[DFT-HSE06] orthorhombic Cs2SbBr5 in Pnma: computed band gap = 2.79 eV
[DFT-r2SCAN] hexagonal Y2MoRu3 in P63/mmc: logarithmic mean energy of the phonons that couple in r2SCAN = 14.5 meV, London penetration depth without defects in r2SCAN = 75 nm, coherence length without defects in r2SCAN = 58 nm, spread of the superconducting gap over the Fermi surface in r2SCAN = 89 %, product of λ and the phonons' mean square energy in r2SCAN = 186 meV²